Simulation summary

Task: estimate the hybrid DFT (HSE06) result for the (100) surface of HfAu5 [C2/m] (8.8 Å film).
Answer: density of electronic states g(E) within roughly 0.2 eV on either side of the Fermi level 0.343 states/eV per atom